DFT results

compound & system & theory & remark & system potential energy measured from that of the unperturbed target and the free projectile [eV] \\
\hline
silanol-bearing (4.9 single SiOH per nm²) α-cristobalite SiO2(101) given 2.5 HF per nm² & one impact of a neutral 50 eV Ar atom, impinging along the normal, aimed 0.1 Å from the highest Si, with the line 0.65 Å from an F atom 0.4 Å over the top and 0.10 Å from an Si atom 1.1 Å under the top, surface at 0 K, at maximum projectile force & RPBE on r2SCAN geometries & not checked against measurements; one trajectory, not a mean & 15.31 \\
clean Al(111) surface & one impact of a neutral 25 eV Ar atom, at normal incidence, aiming point 0.1 Å from the highest Al atom, line of incidence 0.10 Å from surface Al and 1.54 Å from Al at a depth of 2.5 Å, substrate at 0 K, when the force on the projectile peaks & RPBE on r2SCAN geometries & not checked against measurements; one trajectory, not a mean & 11.99 \\
chlorine-terminated silicon (100) in the 2×1 reconstruction (one Cl at each end of every dimer) & one impact of a neutral 25 eV Xe atom, incidence normal to the surface, impact site 0.1 Å from the uppermost Si atom, passing 0.75 Å from Cl sitting 1.9 Å above the top and 0.10 Å from Si sitting at the top, target at 0 K, taken at the strongest force on the projectile & r2SCAN+rVV10 on r2SCAN geometries & not checked against measurements; one trajectory, not a mean & 6.25 \\
MoS2 monolayer & one impact of a neutral 50 eV Ar atom, target at 0 K, bombarded at 55° to the normal, line of incidence 1.18 and 1.53 Å from two S atoms in the top surface plane, when the incident particle experiences the largest force & RPBE on r2SCAN geometries & not checked against measurements; one trajectory, not a mean & 11.49 \\
bare germanium (100) with p(2×2) dimer buckling & one impact of a neutral 15 eV Ar atom, at normal incidence, aiming point 0.1 Å from the highest Ge atom, line of incidence 0.10 Å from surface Ge and 1.87 Å from Ge at a depth of 1.6 Å, substrate at 0 K, when the force on the projectile peaks & DFT (r2SCAN) & not checked against measurements; one trajectory, not a mean & 9.46 \\
(2×1)-reconstructed Si0.5Ge0.5(100) surface with every dimer atom capped by a single Cl & one impact of a neutral 15 eV Ar atom, normal incidence, impact parameter 0.53 Å to Cl (2.0 Å above the top) and 1.22 Å to Ge (at the top), slab at 0 K, at the instant of peak force on the projectile & RPBE on r2SCAN geometries & not checked against measurements; one trajectory, not a mean & 7.80 \\
bare Mo(110) & one impact of a neutral 50 eV Ar atom, incident along the normal, aimed at a point 0.1 Å from the middle of the widest gap between the top atoms, on a line that passes 1.56 Å from Mo at the top and 1.72 Å from Mo at the top, slab at 0 K, at the moment of the greatest force on the projectile & RPBE on r2SCAN geometries & not checked against measurements; one trajectory, not a mean & 29.39 \\
initially bare TiN(100), after adding 8.4 Cl per nm² & one impact of a neutral 25 eV Ar atom, incident along the normal, on a line that passes 1.36 Å from Cl 2.2 Å above the top and 1.01 Å from N 0.3 Å below the top, slab at 0 K, at the moment of the greatest force on the projectile & PBEsol on r2SCAN geometries & not checked against measurements; one trajectory, not a mean & 11.60 \\
bare Cu(111) & one impact of a neutral 50 eV Ar atom, incident at 75° from the normal, on a line that passes 1.76 Å from Cu at the top and 1.16 Å from Cu at the top, slab at 0 K, at the moment of the greatest force on the projectile & PBEsol on r2SCAN geometries & not checked against measurements; one trajectory, not a mean & 3.61 \\
fluorinated m-HfO2(-111) slab with F coverage of 18.3 nm⁻² & one impact of a neutral 75 eV Ar atom, incident along the normal, aimed at a point 0.1 Å from the middle of the widest gap between the top atoms, on a line that passes 1.73 Å from F 1.0 Å above the top and 1.85 Å from F 0.3 Å above the top, slab at 0 K, at the moment of the greatest force on the projectile & PBEsol on r2SCAN geometries & not checked against measurements; one trajectory, not a mean & 53.02 \\
reconstructed amorphous Al2O3 with F & one impact of a neutral 35 eV Ar atom, normal incidence, b(F) = 1.32 Å and b(Al) = 1.45 Å, with F 0.7 Å above and Al 0.5 Å below the top, T_s = 0 K, taken at maximum projectile force & RPBE on r2SCAN geometries & not checked against measurements; one trajectory, not a mean; a learned potential made the glass & 11.21 \\
bare MgO(100) & one impact of a neutral 50 eV Ar atom, incident along the normal, aimed at a point 0.1 Å from the middle of the widest gap between the top atoms, on a line that passes 1.40 Å from O at the top and 1.45 Å from Mg at the top, slab at 0 K, at the moment of the greatest force on the projectile & DFT (r2SCAN) & not checked against measurements; one trajectory, not a mean & 18.96 \\